1. SrCaAu2Ga2 (space group P-3m1): vdW-DF3-opt2 near-Fermi-level density of states (DOS, window half-width ≈ 0.2 eV) 0.571 states/eV per atom
2. GaAlNAs (space group No. 17): PET-OMAD-S (machine-learned potential) enthalpy of formation -0.4 eV atom⁻¹
3. scandium indium aluminum nitride Sc4InAl2N7 (space group No. 8), neutral indium antisite on the aluminum site (In_Al) (site 2 of 2), relative to the pure elements, supercell of 42 atoms: vdW-DF (remark: doubtful: it includes the strain energy of another functional's geometry) ΔEf 4.0 eV
4. Ti6WAl5 intermetallic (space group No. 65), (010) surface plane, film 12.3 angstroms in thickness: vdW-DF2 work function 4.5 eV
5. GaAl4N2As3 (space group R3m), (11-20) surface, 5.5 Å film: GGA-PBEsol (remark: doubtful: the cells may differ in a second way, such as a distortion that only some of them made, so their differences needn't come from the stated change) E_vac − E_VBM 5.1 eV
6. RaIrPtSe4O2 (space group C2): r2SCAN meta-GGA near-Fermi-level density of states (DOS, window half-width ≈ 0.4 eV) 0.659 states/eV per atom
7. Al3P2As (space group No. 115), neutral arsenic antisite on the aluminum site (As_Al) (site 2 of 4), relative to the pure elements, supercell of 48 atoms: GGA-PBEsol ΔEf 2.5 eV
8. TiMo4S8Se2, iron-for-molybdenum substitution (Fe_Mo) (site 2 of 4) in a sheet, 1-in-8 replacement: HSEsol (remark: doubtful: the run may have ended in a false, metastable or unconverged electronic or spin state) E_vac − E_VBM 5.5 eV
9. PVS4 (space group No. 12), 2D form, N = 2 layers: rVV10 magnetic moment 0.0 Bohr magnetons per atom
10. rubidium vanadium selenide Rb2VSe5 (space group No. 5), (001) surface plane, film 4.9 angstroms in thickness: r²SCAN+rVV10 (remark: not the ground state) E_vac − E_VBM 4.1 eV
11. nickel zinc germanide Ni6Zn2Ge, film, in (10-10) orientation,, slab thickness of about 12 Å, surface indexed in the ordered cell: vdW-DF3-opt1 near-Fermi-level density of states (DOS, window half-width ≈ 0.2 eV) 0.831 states/eV per atom
12. ScAl2 (space group P63/mmc): r²SCAN+rVV10 mean atomic volume 18 Å³/atom
13. lithium osmium hydride Li4OsH6 (space group No. 167), cobalt-for-osmium substitution (Co_Os), 1-in-4 replacement: GGA-PBEsol ΔE_sub 0.8 eV
14. scandium niobium silicide Sc2NbSi2 (space group No. 127), (101) surface plane, film 13.0 angstroms in thickness: HSE06 hybrid DFT (remark: doubtful: it includes the strain energy of another functional's geometry) specific surface energy 2.1 J/m²
15. Bi2Sb4Se4Te5 (space group No. 8), 2D form, 1-layer slab: r²SCAN+D3(BJ) enthalpy of formation -0.2 eV atom⁻¹
16. NbCoCuIn (space group F-43m), (110) surface, 4.3 Å film: r2SCAN meta-GGA average nearest-neighbor distance ⟨dNN⟩ 2.531 angstrom, film thickness measured between the outermost atomic centers 2.935 angstrom, shortest interatomic contact 2.360 angstrom